Q: What does SevenNet-0 (machine-learned potential) give for a two-dimensional crystal of HfS₂ (hafnium(IV) sulfide) (+1.5% in-plane biaxial strain)?
A: The lowest optical phonon at the zone centre (negative if imaginary) is 139.4 cm⁻¹.

Task: estimate the MACE-MPA-0 (machine-learned potential) result for Al₂GaInMg₂O₈ [Pm, #6].
Answer: lowest optical phonon at the zone centre (negative if imaginary) 112.8 cm⁻¹